Computed values

r2SCAN gives Cu substituting for Ni at the Σ3 (111)[1-10] symmetric tilt grain boundary in CsCl-type NiAl (3.52 solute atoms per nm²) a shortest Cu-Ni contact of 2.35 angstrom, a shortest Cu-Al contact of 2.42 angstrom, a q_Bader(Cu solute) of -1.56 e and a dilation normal to the GB plane relative to the clean GB of 0.03 angstrom.